Q: What does r2SCAN give for Pd3Au4Zn4 (space group Immm)?
A: The minimum Pd–Zn interatomic distance is 2.58 Å and the minimum Au–Zn interatomic distance is 2.68 Å.

Q: What does r²SCAN+rVV10 give for Ba3VBS7 (space group Pnma)?
A: The minimum B–S interatomic distance is 1.82 Å, the minimum V–S interatomic distance is 2.12 Å and the minimum Ba–S interatomic distance is 3.07 Å.

Q: What does r2SCAN give for SnAlZr4 (space group I422)?
A: The minimum Al–Sn interatomic distance is 2.77 Å and the shortest Zr–Zr bond length is 2.94 Å.

Task: estimate the r²SCAN+U result for MnKClF2 (space group P4/mmm).
Answer: minimum Mn–F interatomic distance 2.12 Å, minimum Mn–Cl interatomic distance 2.54 Å and minimum K–Cl interatomic distance 3.00 Å

Q: What does r²SCAN+rVV10 give for RbGeCl2F (space group P21/m)?
A: The minimum Ge–F interatomic distance is 1.81 Å, the minimum Ge–Cl interatomic distance is 2.36 Å and the minimum Rb–F interatomic distance is 2.79 Å.

Task: estimate the r²SCAN+rVV10 result for HgAg2SiTe4 (space group I-42m).
Answer: minimum Si–Te interatomic distance 2.53 Å, minimum Ag–Te interatomic distance 2.75 Å and minimum Hg–Te interatomic distance 2.87 Å

Q: What does r2SCAN give for Al3La2Li (space group R-3m)?
A: The minimum Li–Al interatomic distance is 2.88 Å and the shortest La–La bond length is 3.29 Å.

Q: What does r²SCAN+U+rVV10 give for Mn3GeBr8 (space group R-3m)?
A: The minimum Mn–Br interatomic distance is 2.70 Å and the minimum Ge–Br interatomic distance is 2.79 Å.